{"compound": "NbTe5", "space_group": "Cmcm, No. 63", "method": "rev-vdW-DF2", "formation energy [eV per atom]": -0.2}
{"compound": "Ba2SrMoO6", "space_group": "P21/c", "system": "bands: hse06, direction: fastest, kelvin: 408, field: 100, length: 50", "method": "ensemble Monte Carlo (on r²SCAN's valleys corrected by HSE06)", "remark": "with couplings borrowed from higher states", "electron mobility along the field by Monte Carlo at 408 K [cm²/(V s)]": 18}
{"compound": "NaRuO2", "space_group": "C2/m, No. 12", "system": "u: 1.0, j: 0.1, double counting: following, bands: r2scan, kelvin: 1300", "method": "r²SCAN+DMFT at 1300 K with U = 1 eV and J = 0.1 eV", "resistivity's change with a tenth of the assumed scattering rate [%]": 62}
{"compound": "Cd4Te3S", "space_group": "Pmn21, No. 31", "system": "gap: G0W0, wavelength: 248, period: 100, width: 30, height: 150", "method": "Meep, on r²SCAN+rVV10 with the gap of G0W0 from r²SCAN", "wire-grid extinction ratio at 248 nm [dB]": 43.3, "wire-grid transmittance at 248 nm [%]": 41}